1. NaLaZr2O6 [P4/mmm], at 6 GPa: PBE calculated band gap 3.26 eV